Computed values

A F–vacancy defect pair (F_O–v_O) in A-La2O3 (charge -3, spin 1, on the O site with 6 La at a mean 2.73 Å and the O site with 4 La at a mean 2.39 Å, about C1 symmetry, nucleus: La with 5 O at 2.36 to 3.12 Å and 1 F at 2.94 Å, 3.84 Å from the atom with the most spin) was studied in DD-PBE0 on HSE06 geometries (remark: hardly checked against measurements for such a metal; the ground state is unsure; the orbital term is left out, and may be large; the isotropic part lacks core polarization), where its isotropic part of the ¹³⁹La hyperfine tensor equals 53.0 MHz and its axial component T of the ¹³⁹La A-tensor (A∥ = a_iso + 2T) equals 6.89 MHz.